DFT results

| Crystal | Space group | Case | Method | Result |
|---|---|---|---|---|
| H2O3Zr | P21/c | - | PBE0 | calculated band gap 6.85 eV |
| wurtzite-stannite CZSiS | - | Ni(Cu) | the study of a defect (r2SCAN, along one configuration coordinate) | room-temperature width of the acceptor's emission band 0.27 eV; defect's Huang-Rhys factor 6.2 |